DFT results

At the rev-vdW-DF2 level, an ordered monolayer of the thiol C4H10S (R-SH → RS* + H*, R = butyl, H* on a surface anion) on bare β-Ga$_2$O$_3$(010) (packing density 1.46 molecules/nm², 1 per supercell) shows a number of gauche bonds in the tails of 0 per cell, a mean number of bonds to the surface of 2 per molecule and a mean bond length from the molecule's S to the surface's Ga of 2.39 Å.